| formula | space group | case | method | remark | result |
|---|---|---|---|---|---|
| monoclinic gallium sesquioxide | - | H–Ti complex (H_i–Ti_Ga), gallium site having 6 oxygen neighbours, mean distance 2.00 Å, excess of spin-up over spin-down worth 0 μB at charge +2 and 1 μB at charge +1, charge +1 relaxed to a metastable form | r2SCAN | the pair isn't bound at some charges | ΔQ in the one-dimensional configuration coordinate diagram (+2/+1) 1.48 amu^½ Å; maximum displacement of any atom between the q = +2 and q = +1 geometries 0.12 Å |
| alpha-aluminum(III) oxide | - | vacancy–C complex (VO–CAl), total magnetic moment 1 μB for q = +2 and 0 μB for q = +1 | HSE06 | one charge is never the lowest (negative U) | ΔQ in the one-dimensional configuration coordinate diagram (+2/+1) 4.76 amu^½ Å; maximum displacement of any atom between the q = +2 and q = +1 geometries 1.05 Å |
| elemental silicon | - | substitutional Tc (TcSi), total magnetic moment 1 μB for q = 0 and 0 μB for q = -1 | r2SCAN | - | ΔQ in the one-dimensional configuration coordinate diagram (0/-1) 0.60 amu^½ Å; maximum displacement of any atom between the q = 0 and q = -1 geometries 0.04 Å |
| monoclinic hafnium(IV) oxide | #14 | H–Nb complex (H_i–Nb_Hf), M_tot = 1 μ_B at q = -1, M_tot = 2 μ_B at q = -2, metastable state at q = -1 | DD-r2SCAN | the pair isn't bound at some charges | ΔQ in the one-dimensional configuration coordinate diagram (-1/-2) 1.62 amu^½ Å; maximum displacement of any atom between the q = -1 and q = -2 geometries 0.13 Å |
| quartz (silicon(IV) oxide) | #154 | Sn–S complex (SnSi–SO), M_tot = 1 μ_B at q = +3, M_tot = 0 μ_B at q = +2, metastable state at q = +2 | DD-r2SCAN | it has rearranged away from the named sites; one charge is never the lowest (negative U); an unsure charge correction | ΔQ in the one-dimensional configuration coordinate diagram (+3/+2) 5.25 amu^½ Å; maximum displacement of any atom between the q = +3 and q = +2 geometries 0.33 Å |
| β-trisilicon tetranitride | - | Ti–Mg complex (TiSi–MgSi), total magnetic moment 1 μB for q = +1 and 0 μB for q = 0 | HISS | - | ΔQ in the one-dimensional configuration coordinate diagram (+1/0) 1.20 amu^½ Å; maximum displacement of any atom between the q = +1 and q = 0 geometries 0.13 Å |
| m-zirconium(IV) oxide | - | C interstitial (C_i), M_tot = 0 μ_B at q = +4, M_tot = 1 μ_B at q = +3, metastable state at q = +4 | HISS | one charge is never the lowest (negative U) | ΔQ in the one-dimensional configuration coordinate diagram (+4/+3) 2.60 amu^½ Å; maximum displacement of any atom between the q = +4 and q = +3 geometries 0.38 Å |
| O interstitial near the amorphous Hf0.5Zr0.5O2/amorphous SiO2 interface | - | 5.8 Å deep in the amorphous Hf0.5Zr0.5O2 measured from interface #2, number of bonds: 2 to O for charge +2 e, 1 to Hf and 2 to Zr for charge -2 e | HSE06 | one site in one model; a metastable level; its depth differs with its charge; this method missed its lab check; includes rebonding | ΔQ = (Σ m_i ΔR_i²)^½ between charge states 0 and -1 21.8 amu^½ Å |
| hafnium zirconate | #7 | H–Ta complex (H_i–Ta_Hf), M_tot = 1 μ_B at q = +1, M_tot = 0 μ_B at q = 0, metastable state at q = +1 | HSE06 | one charge is never the lowest (negative U) | ΔQ in the one-dimensional configuration coordinate diagram (+1/0) 4.50 amu^½ Å; maximum displacement of any atom between the q = +1 and q = 0 geometries 0.89 Å |
| c-boron nitride | - | missing B atom (VB), total magnetic moment 1 μB for q = -2 and 0 μB for q = -3 | DD-r2SCAN | - | ΔQ in the one-dimensional configuration coordinate diagram (-2/-3) 0.54 amu^½ Å; maximum displacement of any atom between the q = -2 and q = -3 geometries 0.07 Å |
| CaF2 | Fm-3m | vacancy of Ca, net spin 1 μB at charge -1 and 0 μB at charge -2 | HSE06 | - | ΔQ in the one-dimensional configuration coordinate diagram (-1/-2) 4.68 amu^½ Å; maximum displacement of any atom between the q = -1 and q = -2 geometries 0.65 Å |
| V_Ga close to the coherent Al0.25Ga0.75N/GaN(0001) heterointerface, Al0.25Ga0.75N strained to GaN | - | depth 1.6 Å in Al0.25Ga0.75N from interface 1, GaN Ga-face (0001) contacting Al0.25Ga0.75N, bonded to 4 N | HSE06 | one site in one model; the defect moves or rebonds away from this site; this method missed its lab check; includes rebonding | ΔQ = (Σ m_i ΔR_i²)^½ between charge states +3 and 0 11.5 amu^½ Å |